Simulation summary

| Formula | Symmetry | System | Theory | Shortest B-As distance (among the unstrained crystal's neighbours, at the highest stress) [Å] | Longest B-As distance (among the unstrained crystal's neighbours, at the highest stress) [Å] |
|---|---|---|---|---|---|
| BAs | F-43m | in compression along [110], other stresses relaxed | r2SCAN meta-GGA | 1.96 | 2.04 |